A C atom (bonded to 3 H and Si; one of 3 alike) of intact adsorbed trimethyl(pyrrolidino)silane on bare Cu(111) (coverage 0.67 per nm²) was studied in r²SCAN+rVV10, where its shortest bond length C-H equals 1.09 Å, its longest bond length C-H equals 1.10 Å, its bond length C-Si equals 1.86 Å and its height above the adsorbate-free surface's top heavy atom equals 3.1 Å.
Within LAK on r²SCAN geometries, an O atom (bonded to 2 Ga and 1 Zn; 3.23 Å from the defect) at interstitial H (charge -1; as H on metal; nearest metals Ga at 1.6 Å, Ga at 2.5 Å, Zn at 2.6 Å, Ga at 2.9 Å and Ga at 3.1 Å) in amorphous Ga-Zn-O with Ga:Zn = 2:1 (remark: such values missed their lab check; a learned potential made the glass; usually not the lowest form at this charge) is found to have a quadrupole coupling C_Q of ¹⁷O of -2.12 MHz.
Within DFT-HSE06, W incorporated on the Ti sublattice in rhombohedral barium metatitanate is found to have a zero phonon line (hole capture at charge +1) of 3.31 eV, a relaxation energy (hole capture at charge +1) of 1.11 eV, a mean phonon energy (hole capture at charge +1) of 80 meV, a lower bound on the Huang Rhys factor (hole capture at charge +1) of 13.9, a classical barrier to nonradiative capture (hole capture at charge +1) of 1.09 eV and an emission peak if radiative (hole capture at charge +1) of 2.20 eV.
Within DFT-r2SCAN, In on Hf's site next to S on O's site in monoclinic HfO2 (P21/c) (charge -1, on the O site with 3 Hf at 2.04 to 2.14 Å) (remark: such values missed their lab check, which had only other elements; the frozen core may make Hf's shifts 10 to 20% too large) is found to have an initial-state Hf 4f binding-energy shift from the perfect crystal (one atom 3.0 Å from the defect's centre) of -0.19 eV, an initial-state Hf 4f binding-energy shift from the perfect crystal (one atom 3.1 Å from the defect's centre) of -0.20 eV, an initial-state Hf 4f binding-energy shift from the perfect crystal (one atom 3.3 Å from the defect's centre) of -0.17 eV and an initial-state Hf 4f binding-energy shift from the perfect crystal (one atom 3.9 Å from the defect's centre) of -0.31 eV.
Within BEEF-vdW on rev-vdW-DF2 geometries, an ordered monolayer of the carboxylic acid C9H18O2 (R-COOH → RCOO* + ½ H2, R = octyl) on uncovered β-Mo2N (001) surface (3.69 molecules per nm², 2 per cell) (remark: not checked against measurements; r2SCAN+rVV10's magnetism here may be an artefact) is found to have a work function of the uncoated surface of 4.06 eV.
Within r²SCAN+rVV10//rev-vdW-DF2, CO* -> C* + O* on Al-terminated Ni2Al3(10-11) (remark: the same calculation in rev-vdW-DF2 missed its lab check) is found to have an activation barrier from the adsorbed reactant of 0.62 eV and an energy of the transition state relative to the gas-phase reactant of -1.01 eV.
Nb on Ga's site in wurtzite GaN (P63mc) (charge 0, spin 1, about C3v symmetry, nucleus: Ga with 4 N at 1.93 to 1.96 Å, 3.32 Å from the atom with the most spin, mean of 3 alike) was studied in r²SCAN on HSE06 geometries (remark: the isotropic part lacks core polarization; in a test radical the isotropic part was over 25% off the all-electron value), where its isotropic ⁶⁹Ga hyperfine coupling a equals 43.0 MHz and its axial ⁶⁹Ga hyperfine coupling b (A∥ = a + 2b) equals 1.57 MHz.
The band of the antisymmetric C-H stretch of CH3 bonded to O (4 modes per cell) at the reacting site after the step O-H* + SiPh(OMe)3 → O-SiPh(OMe)2* + MeOH on hydroxyl-covered (0001) face of alpha-Al2O3 with 15.3 bridged OH groups/nm² (1.4 nm² cell) was studied in r²SCAN+rVV10 (remark: the product may have lower forms), where its mean length of the stretching bonds equals 1.094 Å and its Cartesian force constant between the bond's two atoms (along the bond) equals 29.5 eV/Å².
Within HSE06 (partly with r²SCAN force constants) + T-matrix, Ca on Si's site in 3C-SiC (F-43m) (charge +1, 3 unpaired electrons) (remark: not checked against measurements; the defect's scattering is probably a little low; a charged defect's resonance can depend on the cell's size; leaves out scattering by the defect's spin or reorientation; from a small supercell, whose images affect the defect strongly) is found to have a lowest resonant phonon-scattering frequency (sharp or broad, from the scattering phase shifts) of 2.3 THz.
the Si-C bond scission of SiF3-C2H5 by water in aqueous solution (cluster model of an as-made or plasma-exposed low-k film) (3 further explicit waters, in pure water, associative path) was studied in ωB97M-V/SMD//B3LYP-D4 (remark: this method missed its lab check), where its Gibbs energy of the reactant complex relative to the separated reactants (25 °C) equals 23.4 kJ/mol, its Gibbs energy of the intermediate relative to the separated reactants (adduct, 25 °C) equals 33.5 kJ/mol, its Gibbs energy of the second transition state relative to the separated reactants (Si-C breaks and 2 H transfers, 25 °C) equals 148.3 kJ/mol and its Gibbs energy of the product complex relative to the separated reactants (25 °C) equals -66.5 kJ/mol.
An O atom (bonded to 1 In and 2 Ga; 2.70 Å from the defect) at an O vacancy with two H 2.1 and 4.1 Å away (charge +2; as one H on metal and a hydroxyl; the missing O was bonded to 1 In and 2 Ga; the metals nearest to the vacant site are Ga at 2.4 Å, In at 2.5 Å, Ga at 2.6 Å, In at 3.2 Å and In at 3.3 Å) in In-Ga-Zn oxide (amorphous, 3:2:1 metal atomic ratio) was studied in DFT-r2SCAN (remark: such values missed their lab check; a learned potential made the glass; the sign means little, as η is near 1), where its quadrupole coupling C_Q of ¹⁷O equals 4.09 MHz and its field-gradient asymmetry η equals 1.
Interstitial P in MgZnSe2 (P-4m2) (an ordered alloy) was studied in r²SCAN+rVV10 with HSE06 band edges (remark: a lower state may be missing; the guest may have taken a host atom's site; an unsure finite-size correction; the host's gap may be too narrow), where its transition level above valence band (+3/+1) equals 0.35 eV and its transition level below conduction band (+3/+1) equals 2.59 eV.
Within DFT-r2SCAN, InGaZnO4 (space group R3m) with 4% Zr substitution on the Zn sublattice (4.9×10²⁰ cm⁻³) (crystal with Ga and Zn in separate layers, periodic array of neutral dopants, at the undoped r2SCAN lattice, no spin-orbit coupling) (remark: the same calculation in HSE06 missed its lab check) is found to have a calculated change in the band gap on doping (between the host-like band edges) of 0.004 eV.
Within transition-state theory with Eckart tunneling on PW6B95-D3(BJ)//ωB97X-D3(BJ), the exchange reaction AlH(CH3)2(g) + SiF4(g) → AlH(CH3)F(g) + SiF3CH3(g) (remark: not checked against measurements) is found to have a log10 of the rate constant in cm³ molecule⁻¹ s⁻¹ (100 °C, high-pressure limit) of -19.0, a log10 of the rate constant in cm³ molecule⁻¹ s⁻¹ (200 °C, high-pressure limit) of -18.0, a log10 of the rate constant in cm³ molecule⁻¹ s⁻¹ (300 °C, high-pressure limit) of -17.4 and a log10 of the rate constant in cm³ molecule⁻¹ s⁻¹ (400 °C, high-pressure limit) of -16.9.
Within HISS, N incorporated on the O sublattice in A-lanthanum sesquioxide (net spin 0 μB at charge +5 and 1 μB at charge +4) (remark: an unsure charge correction; such values missed their lab check) is found to have a vertical emission energy if radiative (electron capture at charge +5) of 2.87 eV.
the reaction CH3CH2I* → CH3CHI* + H* on Ru(0001) precovered with 1.3 dmpd per nm² (1.59 nm² cell, dmpd: 2,4-dimethylpentadienyl) was studied in r²SCAN+rVV10//rev-vdW-DF2 (remark: not checked against measurements), where its reaction energy (each species adsorbed separately) equals -0.05 eV.